Calculations on the bond scission of adsorbed BH2F that gives BH2* and F* on ruthenium (0001) with optB88-vdW//rev-vdW-DF2 (remark: the same calculation in rev-vdW-DF2 missed its lab check) yield an ETS relative to the gas-phase reactant of -0.68 eV.
Calculations on polar Pca2₁ Hf0.5Zr0.5O2 containing Ga on 6.25% of cation sites together with compensating O-site vacancies on 1.56% of O sites (Hf15Zr15Ga2O63 SQS (one configuration), (001) film strained biaxially by -1%, collective polarization reversal with role reversal of polar and spacer layers) with PBEsol (remark: the same calculation in r2SCAN+rVV10 missed its lab check; real films switch at far lower fields) yield a homogeneous-switching coercive field from the path's steepest slope, forward of 8.2 MV/cm and an intrinsic coercive field from the maximum slope of the switching path, backward of 6.2 MV/cm.
Calculations on the point defect O(i) in diamond (carbon) (neutral charge state, defect density 1×10²⁰ cm⁻³) with PBEsol (partly with r2SCAN force constants) + T-matrix and Boltzmann transport (remark: the same calculation in r2SCAN missed its lab check; from a small supercell, whose images affect the defect strongly) yield a lattice thermal conductivity κL at 200 K of 1930 W/mK, a lattice thermal conductivity κL at 400 K of 745 W/mK and a lattice thermal conductivity κL at 600 K of 554 W/mK.
Calculations on an extra Sn atom in hydrogenated amorphous silicon nitride (SiN:H) with 20% H (charge +2, mean over cells' lowest sites) with r²SCAN (remark: the glass is a bond-switching model; the guest binds to a flaw of the glass in some cells) yield a QTAIM charge of Sn of 1.29 e and a M_tot of 0 μ_B.
Calculations on the point defect Cr(Ca) in cubic calcium difluoride with r²SCAN (remark: this charge state isn't settled) yield a nearest-neighbour Cr–F distance, charge state +3 of 1.82 angstrom, a Cr displacement from the ideal lattice site, charge state +3 of 0.28 angstrom, a nearest-neighbour Cr–F distance, charge state +2 of 1.85 angstrom, a Cr displacement from the ideal lattice site, charge state +2 of 0.25 angstrom, a nearest-neighbour Cr–F distance, charge state +1 of 1.97 angstrom and a Cr displacement from the ideal lattice site, charge state +1 of 0.00 angstrom.
Calculations on the reaction Rh(acac)3* → Rh(acac)2* + acac* on Si-terminated MnP-type RhSi(011) (axes b < a < c) (acac: acetylacetonate) with optB88-vdW//rev-vdW-DF2 (remark: the same calculation in rev-vdW-DF2 missed its lab check; the path may rise further; only an estimate, as no saddle converged) yield an Ea from the adsorbed reactant of 0.42 eV and an ETS relative to the gas-phase reactant of -1.43 eV.
Calculations on the reaction Se-Se + HF → Se-F + H-Se of one molecule with one Se-Se bond in GeSe2 in the amorphous state (mean from a sample of 2 typical bonds) with r2SCAN+rVV10 (remark: barely checked against measurements; a learned potential made the glass; probably about 0.2 eV too low, to judge by coupled cluster on molecules; many such bonds gave no path; at some sites the attacked bond doesn't fully break; at some sites a higher saddle may lie on the way) yield an ETS (vs. free gas + empty glass) of 1.85 eV and an ETS − E(lowest state of the molecule beside the bond) of 2.25 eV.
Calculations on delta-Ni5Ga3 (upper face (111), I along [1-10], single grain, diffuse surfaces (p = 0), lattice parameters with a less than b) with r2SCAN + a Boltzmann size-effect model (remark: not checked against measurements; its bulk resistivity comes from a calculation that missed its lab check) yield an electrical resistivity as a 5 nm thin film at 295 K of 26.2 μΩ·cm, an electrical resistivity as a 10 nm thin film at 295 K of 20.3 μΩ·cm and an electrical resistivity as a 20 nm thin film at 295 K of 17.2 μΩ·cm.
With r2SCAN+rVV10, we obtain for polar orthorhombic (Pca21) Hf0.5Zr0.5O2 with Ca on 3.12% of the cation sites and compensating vacancies on 1.56% of the O sites ((111) film at +2% biaxial strain, one quasi-random Zr16Hf15CaO63 cell) (remark: not checked against measurements) an a-axis lattice constant of 5.296 angstrom, a b-axis length of 5.089 angstrom and a c-axis lattice parameter of 5.114 angstrom.
With LAK on r2SCAN geometries, we obtain for an O atom (bonded to 1 In, 1 Ga and 1 Zn at 1.87 to 2.05 Å) in amorphous In-Ga-Zn-O (In:Ga:Zn = 1:3:2) (pristine structure from quench run 7) (remark: such values missed their lab check; a learned potential made the glass) a C_Q (e²qQ/h) of ¹⁷O of 3.27 MHz.
With RPBE, we obtain for grain-boundary Pd in fcc Cu, S11 (113)[1-10] symmetric tilt boundary (areal solute density 1/0.85 nm⁻²) (remark: only its sign in r2SCAN was checked against measurements) a Δ(2γ_int) per solute atom in the Rice-Wang model, solute at its most stable site on either fracture surface (negative = embrittling) of 0.03 eV.
With B2GP-PLYP-D3(BJ)//ωB97X-D3(BJ), we obtain for the gas-phase dissociative ionization e⁻ + TeMe(vinyl) → Te(vinyl)⁺ + CH3 + 2 e⁻ (remark: not checked against measurements) a thermochemical threshold Eth(0 K) of 10.37 eV.
Calculations on the etch step (*O)2SiF2 + HF(g) → (*O)SiF3 + *OH (HF breaking the Si-O back bond) on amorphous SiO2 surface bearing 4.1 OH per square nanometre (site with one Si atom initially bonded to two F (1.58, 1.58 Å) and two O (1.59, 1.61 Å), 1.45 nm² surface cell) with RPBE//r2SCAN+rVV10 (remark: not checked against measurements; one patch of a glass that a learned potential made; one site of one small amorphous model; the surface is metastable, as it has a lower form) yield an energy of adsorption before the reaction step (negative if bound) of 0.21 eV, a reaction energy relative to the separated reactants of -0.08 eV and an energy of reaction at the most stable site found, referenced to the separated reactants of -0.58 eV.
With r2SCAN-D4//ωB97X-D3(BJ), we obtain for the electron-induced loss of a singly charged chlorine cation from gas-phase AgCl(NH3) leaving neutral Ag(NH3) and 2 free electrons (remark: not checked against measurements) a thermochemical threshold Eth(0 K) of 17.25 eV.
Calculations on a vacuum-separated HfO2 (111) slab containing 5 cation planes and constructed from the cubic structure (space group Fm-3m) (H2O uptake: 4 per 44 Å² per face) with r2SCAN on r2SCAN+rVV10 geometries (remark: not checked against measurements; the film left that phase as it relaxed, and what it became depends on the search; some molecules are loosely bound and turn easily; sensitive to the arrangement of H) yield an absolute vacuum-level difference between the two surfaces of 0.06 eV.
Calculations on F_i at the ⟨c⟩ screw threading dislocation core in hexagonal GaN (gallium mononitride) (P63mc, no. 186) (b = [0001], line direction [0001], lowest-energy core found, one defect every 10.4 Å along the line) with dielectric-dependent r2SCAN hybrid on r2SCAN geometries (remark: the same calculation in r2SCAN missed its lab check in Si; the core shifts or is rebuilt, so it depends on the defects' spacing) yield a binding energy to the dislocation (positive = attractive) for a mid-gap Fermi level, charge state +1 at the core and -1 in the bulk of 2.98 eV.